crystal	symmetry	theory	remark	result
As1 Cd1 Lu1 S1	R3m	PET-MAD-S 1.6 (machine-learned potential)	-	volume 28 Å³/atom
Pd1 Pt3 Sn4	Pm	LDA	doubtful: it includes the strain energy of another functional's geometry	energy of formation -0.5 eV/atom